| Compound | Space group | Theory | Computed band gap Eg [eV] |
|---|---|---|---|
| NaLuHf2O6 | No. 31 | HSE06 | 6.5 |
| LuSc3N4 | No. 221 | r2SCAN | 0.2 |
| K2AlF5 | P4/mmm | HSE06 | 8.7 |
| Ba3P14 | R32 | HSE06 | 1.7 |
| Sr2LaVO6 | Cmc21 | HSE06 | 4.1 |
| magnesium fluosilicate | No. 149 | r2SCAN0 | 12.0 |
| Al3SbSe4 | No. 12 | r2SCAN+rVV10 | 1.3 |
| vanadium phosphorus trisulfide | No. 12 | HSE06 | 2.8 |